formula, method, remark, result
Ti/ML-WSe2 (single adatom) at 1.5% biaxial tension, r²SCAN+rVV10, this method missed its lab check on barriers, "E_d (hopping, easiest direction) 0.349 eV"
W adatom on pseudomorphic 2 ML Ti/Ta(110), r²SCAN+rVV10, not checked against measurements; the search for paths was incomplete; the added element's arrangement is assumed, "E_d (hopping, easiest direction) 0.226 eV; adatom–surface atom exchange barrier, E_ex 0.327 eV"